- rhombohedral Na7BiO6 [R3, No. 146]: MACE-MPA-0 (machine-learned potential) C44 35.06 GPa, isotropic Poisson ratio (VRH) 0.312, longitudinal sound velocity vl (polycrystalline) 4.785 km/s, isotropic aggregate VS 2.500 km/s, elastic Debye temperature θD 342.0 K
- tetragonal TiAg2Sb [P4/mmm, No. 123]: PET-OMAD-S (machine-learned potential) C44 40.77 GPa, isotropic Poisson ratio (VRH) 0.327, longitudinal sound velocity vl (polycrystalline) 4.180 km/s, isotropic aggregate VS 2.118 km/s, elastic Debye temperature θD 269.7 K
- Hf2RhNiCu2Al2 [P-4m2]: PET-OMat-S (machine-learned potential) C44 47.28 GPa, isotropic Poisson ratio (VRH) 0.396, longitudinal sound velocity vl (polycrystalline) 4.479 km/s, isotropic aggregate VS 1.862 km/s, elastic Debye temperature θD 254.9 K
- NaGaVO4 [I-4]: MACE-MPA-0 (machine-learned potential) C44 23.39 GPa, isotropic Poisson ratio (VRH) 0.316, longitudinal sound velocity vl (polycrystalline) 4.685 km/s, isotropic aggregate VS 2.428 km/s, elastic Debye temperature θD 321.2 K
- tetragonal CuGa3P2Te2 [P-4m2, No. 115]: MACE-MPA-0 (machine-learned potential) C44 36.14 GPa, isotropic Poisson ratio (VRH) 0.297, longitudinal sound velocity vl (polycrystalline) 4.430 km/s, isotropic aggregate VS 2.379 km/s, elastic Debye temperature θD 272.9 K
- rhombohedral Mg3ZnSn2O8 [R-3m, No. 166]: rigid-ion Morse (force field) C44 43.80 GPa, isotropic Poisson ratio (VRH) 0.353, longitudinal sound velocity vl (polycrystalline) 6.452 km/s, isotropic aggregate VS 3.079 km/s, elastic Debye temperature θD 456.7 K
- MgTi2Sn [P4/mmm]: PET-MAD-S 1.6 (machine-learned potential) C44 70.41 GPa, isotropic Poisson ratio (VRH) 0.250, longitudinal sound velocity vl (polycrystalline) 5.531 km/s, isotropic aggregate VS 3.192 km/s, elastic Debye temperature θD 397.6 K
- rhombohedral MgCd2Zn3O6 [R3, No. 146]: PET-OMat-S (machine-learned potential) C44 29.25 GPa, isotropic Poisson ratio (VRH) 0.362, longitudinal sound velocity vl (polycrystalline) 5.263 km/s, isotropic aggregate VS 2.451 km/s, elastic Debye temperature θD 342.5 K
- hexagonal LaPd3Au2 [P6/mmm, No. 191]: PET-OMat-S (machine-learned potential) C44 37.57 GPa, isotropic Poisson ratio (VRH) 0.331, longitudinal sound velocity vl (polycrystalline) 3.888 km/s, isotropic aggregate VS 1.956 km/s, elastic Debye temperature θD 241.2 K
- RbAlO2 [I-42d]: MACE-MPA-0 (machine-learned potential) C44 26.81 GPa, isotropic Poisson ratio (VRH) 0.311, longitudinal sound velocity vl (polycrystalline) 5.426 km/s, isotropic aggregate VS 2.842 km/s, elastic Debye temperature θD 374.6 K
- tetragonal Li3AgI4 [I-42m, No. 121]: SevenNet-0 (machine-learned potential) C44 5.62 GPa, isotropic Poisson ratio (VRH) 0.360, longitudinal sound velocity vl (polycrystalline) 2.260 km/s, isotropic aggregate VS 1.056 km/s, elastic Debye temperature θD 109.3 K
- cubic RbKNaSb [F-43m, No. 216]: DFT (PBEsol) C44 8.53 GPa, isotropic Poisson ratio (VRH) 0.293, longitudinal sound velocity vl (polycrystalline) 2.864 km/s, isotropic aggregate VS 1.548 km/s, elastic Debye temperature θD 159.3 K
- RhPt2Sn [P4/mmm]: MACE-MPA-0 (machine-learned potential) C44 77.63 GPa, isotropic Poisson ratio (VRH) 0.346, longitudinal sound velocity vl (polycrystalline) 4.293 km/s, isotropic aggregate VS 2.085 km/s, elastic Debye temperature θD 275.4 K
- hexagonal TiNbAlN [P-6m2, No. 187]: PET-MAD-S 1.6 (machine-learned potential) C44 134.5 GPa, isotropic Poisson ratio (VRH) 0.226, longitudinal sound velocity vl (polycrystalline) 7.247 km/s, isotropic aggregate VS 4.313 km/s, elastic Debye temperature θD 595.7 K
- rhombohedral CaCd2ZnS4 [R3m, No. 160]: HISS (remark: doubtful: the cell is unstable against strain in DFT) C44 1.82 GPa, isotropic Poisson ratio (VRH) 0.428
- hexagonal YHfCu4Al2 [P-6m2, No. 187]: MACE-MPA-0 (machine-learned potential) C44 50.21 GPa, isotropic Poisson ratio (VRH) 0.289, longitudinal sound velocity vl (polycrystalline) 4.748 km/s, isotropic aggregate VS 2.586 km/s, elastic Debye temperature θD 338.2 K